Computed values

Sn3CGe2 (P3m1), antimony on the tin site (SbSn) (next to 4 Ge), substituted fraction x = 1/12 | DFT-PBE | a-axis lattice constant 4.143 angstrom | lattice parameter c 10.29 angstrom | ⟨d⟩ from the doped site to its 4 NNs 2.665 angstrom | volumetric strain based on volume per atom 0.781 %
Au (Fm-3m) | DFT-PBEsol | a-axis lattice constant 4.082 angstrom [lab value: a = 4.07 Å (fcc, 298 K)]
CsAuBr3 perovskite (I4/mmm) | DFT-PBE | a-axis lattice constant 7.935 angstrom | lattice parameter c 11.81 angstrom [lab value: a = 7.759, c = 11.308 Å (tetragonal distorted perovskite, powder X-ray diffraction)]
MgAgSb (F-43m), S substituting for Sb, 1 in 8 | DFT (r2SCAN) | a-axis lattice constant 6.482 angstrom | ⟨d⟩ from the doped site to its 4 NNs 2.800 angstrom | volumetric strain based on volume per atom -1.135 %
NbMo3S8 (Pmm2), antimony on the sulfur site (SbS) (site 1 of 4), substituted fraction x = 1/16 | PBE+D3(BJ) | a-axis lattice constant 3.183 angstrom | b-axis length 12.30 angstrom | lattice parameter c 5.492 angstrom | ⟨d⟩ from the doped site to its 3 NNs 2.832 angstrom | volumetric strain based on volume per atom 2.477 %
ordered In0.5Al0.5As0.5Sb0.5 (R3m) | DFT-PBEsol | a-axis lattice constant 4.299 angstrom | lattice parameter c 21.28 angstrom
Zr2As3Se (P4mm), bromine on the selenium site (BrSe), substituted fraction x = 1/4 | DFT (r2SCAN) | a-axis lattice constant 3.827 angstrom | lattice parameter c 8.068 angstrom | ⟨d⟩ from the doped site to its 5 NNs 2.934 angstrom | volumetric strain based on volume per atom 0.765 %
Ta3Mo2C5 (Immm) | DFT-PBE | a-axis lattice constant 3.123 angstrom | b-axis length 4.437 angstrom | lattice parameter c 15.74 angstrom | calculated density 12.11 g/cm^3 | mean nearest-neighbour distance 2.211 angstrom | mean separation ⟨d⟩ between molybdenum and its 6 closest neighbors 2.222 angstrom